Simulation summary

4H-SiC (P63mc), Si on C's site next to interstitial O, 4H polytype, charge +2, C1 symmetry by r2SCAN → mean distance from O to 3 Si neighbours (for the defect's O) 1.725 Å, bond length Si-O (the 2nd shortest at the defect) 1.724 Å, net spin moment 0 μB